Calculated properties

crystal; symmetry; case; theory; result
Mo4AlRuN2; P-6m2; -1% uniaxial strain along [11-20]; MS1; DOS within ~0.2 eV of EF 0.603 states/eV per atom
Hf2Ir3Ni3; Pmmm; -; PBEsol; DOS within ~0.2 eV of EF 0.834 states/eV per atom
Tl2PdSe2; Immm; -; PBEsol; DOS within ~0.2 eV of EF 0.180 states/eV per atom
Ir2Co3Rh; Pmm2; -; PBEsol; "DOS within ~0.2 eV of EF 1.312 states/eV per atom; spin polarization near EF -16.80 %; maximum site-projected spin moment 1.583 μ_B"